| Crystal | Space group | System | expt. | Method | Result |
|---|---|---|---|---|---|
| Ac2CoMnO6 | C2/m | - | - | r2SCAN+U fit to orders, mean field | mean-field Curie temperature by the fit to orders 489 K |
| Fe8Ge3O16 | P1 | transition: Curie | - | r2SCAN+U fit to orders | mean-field Curie temperature by the fit to orders 699 K; Curie-Weiss temperature by the fit to orders -280 K; magnon bandwidth by the fit to orders 138 meV; spin-wave stiffness by the fit to orders 90 meV Å² |
| RbCrF₆ | No. 148 | - | - | r2SCAN+U fit to orders, mean field | mean-field Curie temperature by the fit to orders 1 K |
| V₂F₅ | No. 15 | - | - | r2SCAN+U fit to orders, mean field | mean-field Curie temperature by the fit to orders 106 K |
| monoclinic La₂CoMnO₆ | - | - | - | r2SCAN+U fit to orders, mean field | mean-field Curie temperature by the fit to orders 358 K |
| CrVW₂O₈ | No. 65 | - | - | r2SCAN+U fit to orders, mean field | mean-field Curie temperature by the fit to orders 179 K |
| LuMgV₂O₆ | No. 1 | - | - | r2SCAN+U fit to orders, mean field | mean-field Curie temperature by the fit to orders 161 K |
| VO₂ | No. 14 | transition: Curie | - | r2SCAN+U fit to orders, mean field | mean-field Curie temperature by the fit to orders 181 K |
| Li₃Ni₄O₇ | No. 146 | - | - | r2SCAN+U+rVV10 fit to orders, mean field | mean-field Curie temperature by the fit to orders 351 K |
| Rb₂CrI₄Br | No. 107 | transition: Curie | - | r2SCAN+U fit to orders, mean field | mean-field Curie temperature by the fit to orders 6 K |
| Na₃Fe₅O₈ | No. 81 | transition: Curie | - | r2SCAN+rVV10 fit to orders, mean field | mean-field Curie temperature by the fit to orders 1134 K |
| MnF₃ | No. 14 | transition: Curie | MnF3 (C2/c): Curie-Weiss temperature 8 K (Curie-Weiss fit 90 to 290 K, magnetic susceptibility) | r2SCAN+U fit to orders | mean-field Curie temperature by the fit to orders 273 K; Curie-Weiss temperature by the fit to orders 273 K; magnon bandwidth by the fit to orders 72 meV; spin-wave stiffness by the fit to orders 60 meV Å² |
| Fe₂O₃ | No. 12 | transition: Curie | Fe2O3 (hematite, R-3c): Curie-Weiss temperature -2940 K | r2SCAN+U+rVV10 fit to orders | mean-field Curie temperature by the fit to orders 825 K; Curie-Weiss temperature by the fit to orders -1394 K |
| MnFeF₅ | No. 5 | transition: Curie | - | r2SCAN+U fit to orders, mean field | mean-field Curie temperature by the fit to orders 422 K |
| Cs₂CoMnF₆ | No. 139 | transition: Curie | - | r2SCAN+rVV10 fit to orders, mean field | mean-field Curie temperature by the fit to orders 231 K |
| LuTiO3 | Pnma | - | - | r2SCAN fit to orders, mean field | mean-field Curie temperature by the fit to orders 202 K |
| NiMnF₆ | No. 148 | - | - | r2SCAN+U fit to orders, mean field | mean-field Curie temperature by the fit to orders 63 K |
| MgCr₂S₄ | No. 227 | transition: Curie | - | r2SCAN fit to orders, mean field | mean-field Curie temperature by the fit to orders 192 K |
| inverse spinel CoFe₂O₄ | No. 74 | transition: Curie | - | r2SCAN+U fit to orders | mean-field Curie temperature by the fit to orders 943 K |
| LiNiMn₂F₇ | No. 2 | transition: Curie | - | r2SCAN+U fit to orders | mean-field Curie temperature by the fit to orders 68 K; Curie-Weiss temperature by the fit to orders -37 K; magnon bandwidth by the fit to orders 25 meV; spin-wave stiffness by the fit to orders 12 meV Å² |
| Mn₂TaMoO₆ | No. 146 | transition: Curie | - | r2SCAN+U fit to orders | mean-field Curie temperature by the fit to orders 231 K; Curie-Weiss temperature by the fit to orders -293 K |
| Ac2NiMnO6 | Fm-3m | transition: Curie | - | r2SCAN+U fit to orders, mean field | mean-field Curie temperature by the fit to orders 531 K |
| TlCr₅Se₈ | No. 12 | - | - | r2SCAN fit to orders, mean field | mean-field Curie temperature by the fit to orders 259 K |
| CsFeO₂ | No. 9 | transition: Curie | - | r2SCAN+U fit to orders, mean field | mean-field Curie temperature by the fit to orders 1385 K |